Computed values

formula & symmetry & case & theory & result \\
\hline
La6CoSn2 & P-62m & -0.75% biaxial strain in the (0001) plane & r2SCAN+rVV10 & density of states within about 0.2 eV of the Fermi level 1.240 states/eV per atom; energy relative to the unstrained cell 0.917 meV/atom; mean in-plane stress, positive in tension -0.609 GPa \\
SrTiSb$_{2}$ (strontium titanium antimonide) & R-3m, no. 166 & - & optB88-vdW & density of states within about 0.2 eV of the Fermi level 0.405 states/eV per atom; mean Fermi velocity 3.760 10⁵ m/s \\
Y$_{2}$Au$_{3}$Si (yttrium gold silicide) & Pmm2, no. 25 & +0.5% biaxial strain parallel to (100) & r2SCAN & density of states within about 0.2 eV of the Fermi level 0.414 states/eV per atom; mean in-plane stress, positive in tension 1.324 GPa \\
Hf$_{5}$C$_{4}$O & R-3m, no. 166 & uniaxially strained by -3% along [11-20], zero transverse strain & r2SCAN & density of states within about 0.2 eV of the Fermi level 0.262 states/eV per atom; uniaxial stress, positive in tension -15.65 GPa \\
HfSTe & R-3m, no. 166 & at a pressure of 4 GPa & r2SCAN+rVV10 & density of states within about 0.2 eV of the Fermi level 0.198 states/eV per atom \\
La3In4Ge2 & C2/m & -1.5% biaxial strain in the (001) plane & r2SCAN & density of states within about 0.2 eV of the Fermi level 0.350 states/eV per atom; energy relative to the unstrained cell 6.533 meV/atom; mean in-plane stress, positive in tension -2.605 GPa \\
Ba$_{2}$CaAu intermetallic & Pmmn, no. 59 & -1.6% biaxial strain parallel to (100) & PBEsol & density of states within about 0.2 eV of the Fermi level 1.069 states/eV per atom; energy relative to the unstrained cell 2.066 meV/atom; mean in-plane stress, positive in tension -0.468 GPa \\
Ni$_{2}$VSi (nickel vanadium silicide) & Pmc2$_{1}$, no. 26 & - & LAK & density of states within about 0.2 eV of the Fermi level 0.681 states/eV per atom \\
TaC (tantalum carbide) & P6$_{3}$/mmc, no. 194 & - & LDA & density of states within about 0.2 eV of the Fermi level 0.395 states/eV per atom; mean Fermi velocity 6.745 10⁵ m/s \\
Zr3O & R-3c & +2% biaxial strain in the (11-20) plane & PBEsol & density of states within about 0.2 eV of the Fermi level 0.478 states/eV per atom; energy relative to the unstrained cell 8.450 meV/atom; mean in-plane stress, positive in tension 3.652 GPa \\
Ti$_{5}$In$_{4}$ intermetallic & I4/mmm, no. 139 & strained +6.75% in shear between [100] and [001] & vdW-DF-C09 & density of states within about 0.2 eV of the Fermi level 0.801 states/eV per atom \\
Zr3Ir2PdGaAl2 & Amm2 & - & PBEsol & density of states within about 0.2 eV of the Fermi level 0.447 states/eV per atom \\
Y3NiZn2Al3 & P-62m & +1% uniaxial strain along [0001] & HSE06 & density of states within about 0.2 eV of the Fermi level 0.399 states/eV per atom \\
Fe$_{3}$PtPd$_{2}$Ni$_{2}$ intermetallic & Amm2, no. 38 & +1% biaxial strain parallel to (010) & EV93 & density of states within about 0.2 eV of the Fermi level 0.754 states/eV per atom; spin polarisation near the Fermi level -61.95 %; largest spin moment on one atom 3.079 μB \\
CoNiCl$_{6}$ (cobalt nickel chloride) & P-31m, no. 162 & - & rev-vdW-DF2 & density of states within about 0.2 eV of the Fermi level 0.490 states/eV per atom; spin polarisation near the Fermi level 98.67 %; largest spin moment on one atom 0.733 μB \\
Zr$_{2}$PdCu intermetallic & P4/mmm, no. 123 & uniaxially strained by +2% along [110], zero transverse strain & r2SCAN & density of states within about 0.2 eV of the Fermi level 1.054 states/eV per atom; mean Fermi velocity 3.265 10⁵ m/s; energy relative to the unstrained cell 3.872 meV/atom; uniaxial stress, positive in tension 3.476 GPa \\